DFT results

formula & symmetry & system & theory & remark & result \\
\hline
HfO2 & Pca21 & polar orthorhombic structure, axes b < c < a, in tension along [001], other stresses relaxed & r2SCAN & on a k-mesh that may miss the band edges & calculated band-gap energy at 0% tensile elongation 4.94 eV; calculated band-gap energy at 1% tensile elongation 4.91 eV; calculated band-gap energy at 2.5% tensile elongation 4.85 eV; calculated band-gap energy at 5% tensile elongation 4.71 eV; calculated band-gap energy at 7.5% tensile elongation 4.44 eV; calculated band-gap energy at 8.8% tensile elongation 4.28 eV \\
F-covered monoclinic ZrO$_2$($\bar{1}$11), 18.0 F atoms/nm² & - & reaction ZrBr3* + F* + SiBr4(g) → ZrBr4* + SiFBr3(g) at a top Zr atom (originally bonded to 6 F; already out on the surface, 6.4 Å from its lattice site), rebuilt surface, 1.33 nm² simulation cell & ωB97M-V//r²SCAN+rVV10 & not checked against measurements; a state may be metastable; the surface has many rebuilt forms, and lower ones may exist; the surface is metastable, as it has a lower form & ΔE$_{rxn}$ for the ligand-uptake step -0.05 eV \\
the reaction Ir(cyclo[CCHCHCHCH])(C2H4)2* → Ir(C2H4)2* + cyclo[CCHCHCHCH]* on Si-terminated IrSi(011) (axes b < a < c) & - & - & harmonic transition-state theory on RPBE//rev-vdW-DF2 & an adsorbate's ring lies on the surface, and has nearly left its metal & log10(k$_f$/s⁻¹) at 200 °C 6.0; log10(k$_f$/s⁻¹) at 300 °C 7.2; log10(k$_f$/s⁻¹) at 400 °C 8.2 \\
amorphous InGaZnO_x (In/Ga/Zn molar ratio 3/1/1) & - & O atom (bonded to 1 In and 2 Zn; to 2 In and 2 Zn without the defect; 3.85 Å from the defect) at interstitial H (charge -1; as a hydroxyl; nearest metals Ga at 2.4 Å, Zn at 2.5 Å, In at 2.6 Å, In at 2.8 Å and In at 2.9 Å) & r2SCAN & such values missed their lab check; a learned potential made the glass; it may ionize in a larger cell; metals trap two of the electrons, and in HSE06 such forms are almost never as stable as charge +1; includes a lasting rearrangement of the glass; the sign means little, as η is near 1 & C_Q (e²qQ/h) of ¹⁷O 1.90 MHz; EFG asymmetry parameter η 0.98 \\
B on Si's site with added H near the interface of HfO2 on Si(001) & - & 3.1 Å into the Si from interface 1, the upper (001) face of Si against HfO2 & HSE06 & one site in one model; the passivant doesn't stay bonded at the defect; its depth differs with its charge; not checked against measurements & H binding energy at fixed charge state q = 0 (free-atom reference, positive = bound) 2.60 eV; hydrogen binding energy referenced to the free atom for a Fermi level at the silicon valence band edge (positive when bound) 2.60 eV; binding energy relative to an isolated H atom with the Fermi level at Si midgap (positive = bound) 2.16 eV; E$_{bind}$ (isolated H atom reference, E$_F$ = E$_{CBM}$(Si), > 0 if bound) 1.60 eV \\
manganese at the coherent heterophase boundary joining the (111) plane of iridium to the (0001) plane of ruthenium & - & one solute atom per 0.77 nm², with Ru strained 0.5% and 0.5% to fit a 1:1 surface-cell match at 0° rotation & RPBE & not checked against measurements; an idealized interface, with no sites tried inside the Ru & E$_{seg}$,min (from a bulk Ir substitutional site, negative if bound) 0.03 eV \\
hexagonal SiC & #186 & F substituting for C at an a-type threading edge dislocation (TED), 4H polytype, b = 1/3⟨11-20⟩, line direction [0001], slip plane (1$\bar{1}$00), lowest-energy core found, defect spacing 10.1 Å along the line & r2SCAN & this method missed its lab check in Si; may not be converged with the cell's size; a better reconstructed core would probably bind less & binding energy to the dislocation (positive = attractive) at a Fermi level 0.69 eV above the VBM 4.98 eV; binding energy to the dislocation (positive = attractive) at a Fermi level 1.38 eV above the VBM 5.56 eV \\
Si vacancy containing 4 H atoms close to the interface between Si$_3$N$_4$ and the underlying Si(001) & - & d$_{int}$ = 3.8 Å (in Si, from interface #1) & r2SCAN & one site in one model; one charge is only metastable; the same calculation in HSE06 missed its lab check & Fermi energy relative to the Si VBM at which charge states +2 and +1 are equally stable -0.18 eV; Fermi energy relative to the Si VBM at which charge states +2 and 0 are equally stable -0.45 eV; Fermi energy relative to the Si VBM at which charge states +1 and 0 are equally stable -0.72 eV \\
reaction HfCpNCl* → HfCpN* + Cl* on Hf/N-terminated HfN(100) & - & - & rev-vdW-DF2 & this method puts whole depositions too far uphill & reaction energy for separately adsorbed reactants and products 0.40 eV \\
wurtzite GaN & - & Li-B pair (Li$_\text{Ga}$–B$_\text{Ga}$), charge -1, C1 symmetry, local vibrational mode: the 8th highest of 9, in a phonon gap & r2SCAN & its lab check passed, but had no case like this & harmonic isotope shift for ⁷Li → ⁶Li substitution at the defect Li site 7.3 cm^-1 \\
α-cristobalite SiO2(101) with 4.9 single silanols per nm² & - & C atom (in C12H21O5Ti; bonded to 3 H and O; one of 2 alike) of the adsorbed product of the step O-Ti(C5Me5)(OMe)2* + O3 → O-Ti(OMe)2(C5Me5O3)* (earlier: Ti(C5Me5)(OMe)3 binds at O-H and loses OMe as MeOH), coverage 0.61 per nm² & r²SCAN ΔSCF on r²SCAN+rVV10 geometries & its lab check passed, but had no case like this; the product may have lower forms & BE(C 1s) relative to E$_{vac}$ of the surface prior to adsorption (single-line experimental calibration) 291.83 eV \\
Si$_3$H$_8$ adsorbed on the F-precovered Si-terminated C54-TiSi$_2$(111) surface (15.4 F/nm²) & - & simulation cell of 1.36 nm² in the surface plane & rev-vdW-DF2 & this method missed its lab check on clean surfaces; the surface itself rearranges; the layer rearranges into a lower form than its reference; an adsorbed state may be short-lived; it may split as it lands; the layer has a lower arrangement that the search missed; may include a further rebuilding of the surface; it binds differently on the clean surface & shift in adsorption energy vs. the clean surface (positive if weaker) 0.49 eV \\